formula & symmetry & system & method & remark & result \\
\hline
Au$_{3}$S$_{3}$Sb & R3c, #161 & p-type conduction & HSE06+SOC & - & Seebeck coefficient (1e+18 cm⁻³ doping, 600 K) 582 uV/K; Seebeck coefficient (1e+19 cm⁻³ doping, 600 K) 386 uV/K; Seebeck coefficient (1e+20 cm⁻³ doping, 600 K) 211 uV/K; Seebeck coefficient (1e+21 cm⁻³ doping, 600 K) 108 uV/K \\
sulvanite Cu3NbS4 & P-43m & holes & r2SCAN+SOC & - & Seebeck coefficient (1e+18 cm⁻³ doping, 600 K) 695 uV/K; Seebeck coefficient (1e+19 cm⁻³ doping, 600 K) 497 uV/K; Seebeck coefficient (1e+20 cm⁻³ doping, 600 K) 304 uV/K; Seebeck coefficient (1e+21 cm⁻³ doping, 600 K) 134 uV/K \\
AsAu$_{3}$S$_{3}$ & R3c, #161 & conduction-band electrons & r2SCAN+SOC & - & Seebeck coefficient (1e+18 cm⁻³ doping, 600 K) -617 uV/K; Seebeck coefficient (1e+19 cm⁻³ doping, 600 K) -421 uV/K; Seebeck coefficient (1e+20 cm⁻³ doping, 600 K) -237 uV/K; Seebeck coefficient (1e+21 cm⁻³ doping, 600 K) -74 uV/K \\
LiBaZr$_{2}$F$_{11}$ (lithium barium zirconium fluoride) & I4/m, #87 & conduction-band electrons & r2SCAN+SOC & The electrons are so heavy that they may hop rather than move in bands, which the calculation assumes & Seebeck coefficient (1e+18 cm⁻³ doping, 600 K) -838 uV/K; Seebeck coefficient (1e+19 cm⁻³ doping, 600 K) -639 uV/K; Seebeck coefficient (1e+20 cm⁻³ doping, 600 K) -441 uV/K; Seebeck coefficient (1e+21 cm⁻³ doping, 600 K) -241 uV/K \\
AlBCaO$_{4}$ & Ccc2, #37 & conduction-band electrons & HSE06+SOC & - & Seebeck coefficient (1e+18 cm⁻³ doping, 600 K) -500 uV/K; Seebeck coefficient (1e+19 cm⁻³ doping, 600 K) -304 uV/K; Seebeck coefficient (1e+20 cm⁻³ doping, 600 K) -129 uV/K \\
minium (trilead tetraoxide) & - & p-type conduction & HSE06+SOC & - & Seebeck coefficient (1e+18 cm⁻³ doping, 600 K) 724 uV/K; Seebeck coefficient (1e+19 cm⁻³ doping, 600 K) 526 uV/K; Seebeck coefficient (1e+20 cm⁻³ doping, 600 K) 328 uV/K; Seebeck coefficient (1e+21 cm⁻³ doping, 600 K) 137 uV/K \\
defect chalcopyrite cadmium aluminum selenide & - & p-type conduction & HSE06+SOC & - & Seebeck coefficient (1e+18 cm⁻³ doping, 600 K) 734 uV/K; Seebeck coefficient (1e+19 cm⁻³ doping, 600 K) 536 uV/K; Seebeck coefficient (1e+20 cm⁻³ doping, 600 K) 340 uV/K; Seebeck coefficient (1e+21 cm⁻³ doping, 600 K) 160 uV/K \\
YIr$_{4}$B$_{4}$ (yttrium iridium boride) & P4$_{2}$/n, #86 & p-type conduction & HSE06+SOC & - & Seebeck coefficient (1e+18 cm⁻³ doping, 600 K) 12 uV/K; Seebeck coefficient (1e+19 cm⁻³ doping, 600 K) 12 uV/K; Seebeck coefficient (1e+20 cm⁻³ doping, 600 K) 11 uV/K; Seebeck coefficient (1e+21 cm⁻³ doping, 600 K) 6 uV/K \\
Ru$_{2}$NbAl intermetallic & Fm$\bar{3}$m, #225 & conduction-band electrons & HSE06+SOC & - & Seebeck coefficient (1e+18 cm⁻³ doping, 600 K) -79 uV/K; Seebeck coefficient (1e+19 cm⁻³ doping, 600 K) -210 uV/K; Seebeck coefficient (1e+20 cm⁻³ doping, 600 K) -121 uV/K \\
γ-barium aluminum pentafluoride & P2$_{1}$, #4 & conduction-band electrons & HSE06+SOC & - & Seebeck coefficient (1e+18 cm⁻³ doping, 600 K) -494 uV/K; Seebeck coefficient (1e+19 cm⁻³ doping, 600 K) -299 uV/K; Seebeck coefficient (1e+20 cm⁻³ doping, 600 K) -125 uV/K \\
AsMg$_{2}$P$_{3}$Si$_{2}$ & C2, #5 & p-type conduction & r2SCAN+SOC & - & Seebeck coefficient (1e+18 cm⁻³ doping, 600 K) 650 uV/K; Seebeck coefficient (1e+19 cm⁻³ doping, 600 K) 456 uV/K; Seebeck coefficient (1e+20 cm⁻³ doping, 600 K) 285 uV/K; Seebeck coefficient (1e+21 cm⁻³ doping, 600 K) 143 uV/K \\
CO$_{7}$Sc$_{2}$Si & P$\bar{1}$, #2 & p-type conduction & r2SCAN+SOC & The holes are so heavy that they may hop rather than move in bands, which the calculation assumes & Seebeck coefficient (1e+18 cm⁻³ doping, 600 K) 784 uV/K; Seebeck coefficient (1e+19 cm⁻³ doping, 600 K) 585 uV/K; Seebeck coefficient (1e+20 cm⁻³ doping, 600 K) 387 uV/K; Seebeck coefficient (1e+21 cm⁻³ doping, 600 K) 186 uV/K \\